First-principles data

Crystal  Symmetry  Functional  ρλ product along the least favorable axis [×10⁻¹⁶ Ω m²]
Cu5La2Ge3  Ibam, #72  DFT-r2SCAN  21.9